DFT results

Within LAK, a two-dimensional crystal of WMoS4 is found to have an ionization potential of 6.06 eV.